Calculated properties

gas-phase dissociation GaMe2(O2CH) → GaMe(O2CH) + CH3 by CCSD(T)//ωB97X-D3(BJ) (remark: not checked against measurements) -> bond dissociation energy at 0 K 3.38 eV
gas-phase dissociation GeCl2(OMe) → GeCl(OMe) + Cl by CCSD(T)//ωB97X-D3(BJ) (remark: not checked against measurements) -> bond dissociation energy at 0 K 1.78 eV
gas-phase dissociation Si(O)MeF → SiOF + CH3 by ωB97M-V//ωB97X-D3(BJ) (remark: not checked against measurements) -> bond dissociation energy at 0 K 3.81 eV
RuCl3 + O channel of gas-phase RuOCl3 dissociation by r2SCAN-D4//ωB97X-D3(BJ) (remark: not checked against measurements) -> bond dissociation energy at 0 K 4.51 eV
dissociation of an isolated Ag(allyl) molecule into atomic silver and an allyl radical by r2SCAN-D4//ωB97X-D3(BJ) (remark: not checked against measurements) -> bond dissociation energy at 0 K 1.15 eV
the gas-phase dissociation Ge(NH2) → Ge + NH2 by B2GP-PLYP-D3(BJ)//ωB97X-D3(BJ) (remark: not checked against measurements; an atom's spin-orbit lowering may be too small) -> bond dissociation energy at 0 K 3.64 eV
HfHCl + H channel of gas-phase HfH2Cl dissociation by B2GP-PLYP-D3(BJ)//ωB97X-D3(BJ) (remark: not checked against measurements) -> bond dissociation energy at 0 K 3.12 eV
gas-phase dissociation BBr3(SMe2) → BBr2(SMe2) + Br by PBE0-D3(BJ)//ωB97X-D3(BJ) (remark: not checked against measurements) -> bond dissociation energy at 0 K 3.85 eV
the gas-phase dissociation Ir(MeCp)(chd) → Ir(MeCp) + chd, chd: 1,3-cyclohexadiene by ωB97M-V//ωB97X-D3(BJ) (remark: not checked against measurements) -> bond dissociation energy at 0 K 4.83 eV
the gas-phase dissociation RhCp(CO)(PF3) → RhCp(PF3) + CO by B2GP-PLYP-D3(BJ)//ωB97X-D3(BJ) (remark: not checked against measurements; a ground state's spin is unsure) -> bond dissociation energy at 0 K 2.63 eV
the gas-phase dissociation GeH2Ph → GeH2 + Ph by PBE0-D3(BJ)//ωB97X-D3(BJ) (remark: not checked against measurements) -> bond dissociation energy at 0 K 2.70 eV
symmetric cleavage of the isolated [MgF2]2 dimer into two neutral MgF2 units by r2SCAN-D4//ωB97X-D3(BJ) (remark: not checked against measurements) -> bond dissociation energy at 0 K 2.61 eV
gas-phase dissociation CrMe → Cr + CH3 by CCSD(T)//ωB97X-D3(BJ) (remark: not checked against measurements) -> bond dissociation energy at 0 K 1.99 eV
symmetric cleavage of the isolated [LiH]2 dimer into two neutral LiH units by CCSD(T)//ωB97X-D3(BJ) (remark: not checked against measurements) -> bond dissociation energy at 0 K 2.02 eV
the gas-phase dissociation WOCl4(C2H4) → WOCl3(C2H4) + Cl by ωB97M-V//ωB97X-D3(BJ) (remark: not checked against measurements) -> bond dissociation energy at 0 K 2.54 eV
gas-phase dissociation BMe(OMe) → B(OMe) + CH3 by r2SCAN-D4//ωB97X-D3(BJ) (remark: not checked against measurements) -> bond dissociation energy at 0 K 2.55 eV
the gas-phase dissociation PHMe → PMe + H by CCSD(T)//ωB97X-D3(BJ) (remark: not checked against measurements) -> bond dissociation energy at 0 K 3.17 eV
BH2(NCO) → BH2 + NCO (gas phase) by r2SCAN-D4//ωB97X-D3(BJ) (remark: not checked against measurements) -> bond dissociation energy at 0 K 5.73 eV
gas-phase dissociation ZrCl2(NMe2)2 → ZrCl2(NMe2) + NMe2 by r2SCAN-D4//ωB97X-D3(BJ) (remark: not checked against measurements) -> bond dissociation energy at 0 K 3.60 eV
gas-phase dissociation MoMeCl4 → MoCl4 + CH3 by CCSD(T)//ωB97X-D3(BJ) (remark: not checked against measurements; some of this molecule's thresholds have a large triples correction) -> bond dissociation energy at 0 K 1.05 eV
gas-phase dissociation InH2(hmds) → InH(hmds) + H, hmds: bis(trimethylsilyl)amido by B2GP-PLYP-D3(BJ)//ωB97X-D3(BJ) (remark: not checked against measurements) -> bond dissociation energy at 0 K 2.87 eV
CoI(CO)2 → CoI(CO) + CO (gas phase) by CCSD(T)//ωB97X-D3(BJ) (remark: not checked against measurements) -> bond dissociation energy at 0 K 1.03 eV
gas-phase dissociation Ru(PMe3) → Ru + PMe3 by ωB97M-V//ωB97X-D3(BJ) (remark: not checked against measurements; an atom's spin-orbit lowering may be too small) -> bond dissociation energy at 0 K 1.61 eV
Ni(CO)3 → Ni(CO)2 + CO (gas phase) by B2GP-PLYP-D3(BJ)//ωB97X-D3(BJ) (remark: not checked against measurements) -> bond dissociation energy at 0 K 1.72 eV
SnH3 + Cl channel of gas-phase SnH3Cl dissociation by ωB97M-V//ωB97X-D3(BJ) (remark: not checked against measurements) -> bond dissociation energy at 0 K 3.96 eV
SiF(OH)2 + F channel of gas-phase SiF2(OH)2 dissociation by r2SCAN-D4//ωB97X-D3(BJ) (remark: not checked against measurements) -> bond dissociation energy at 0 K 6.86 eV
gas-phase dissociation ZrF4(thf) → ZrF4 + THF, thf: tetrahydrofuran by r2SCAN-D4//ωB97X-D3(BJ) (remark: not checked against measurements) -> bond dissociation energy at 0 K 0.97 eV
PbH2 + H channel of gas-phase PbH3 dissociation by r2SCAN-D4//ωB97X-D3(BJ) (remark: not checked against measurements) -> bond dissociation energy at 0 K 1.44 eV
gas-phase dissociation AlH2(OSiMe3) → AlH(OSiMe3) + H by CCSD(T)//ωB97X-D3(BJ) (remark: not checked against measurements) -> bond dissociation energy at 0 K 3.59 eV
CrO(OH)2 + O channel of gas-phase CrO2(OH)2 dissociation by r2SCAN-D4//ωB97X-D3(BJ) (remark: not checked against measurements; the double hybrid and the other functionals disagree) -> bond dissociation energy at 0 K 5.14 eV
SiH3SiHCl + H channel of gas-phase Si2H5Cl dissociation, parent molecule: chlorodisilane by r2SCAN-D4//ωB97X-D3(BJ) (remark: not checked against measurements) -> bond dissociation energy at 0 K 3.56 eV
GeH2F + Cl channel of gas-phase GeH2FCl dissociation by B2GP-PLYP-D3(BJ)//ωB97X-D3(BJ) (remark: not checked against measurements) -> bond dissociation energy at 0 K 4.17 eV